DFT results

The band of the Si-O stretch of OH bonded to Si (3 modes per cell) at the reacting site before the step O-H* + SiMe3Cl → O-SiMe3* + HCl on amorphous SiO2 surface model (OH coverage = 4.1 nm⁻²) (simulation cell of 1.5 nm²) was studied in DFT-PBEsol (remark: not checked against measurements; one small patch, and a learned potential made the glass), where its IR intensity per cell from the dynamic dipole normal to the surface equals 170 km/mol.